Computed values

Crystal  System  Method  Remark  EF − EC (rigid-band approximation, undoped host at the same electron concentration) [eV]  g(EF) of the undoped host in the rigid-band model at equal electron concentration [per eV per cm³]
hexagonal ZnO (P63mc) in which H substitutes for 1.39% of the O (dopant concentration 5.9×10²⁰ cm⁻³)  neutral dopants in a periodic supercell, undoped r2SCAN lattice parameters, without SOC  TASK on r2SCAN geometries  not checked against measurements  0.789  1.4e+21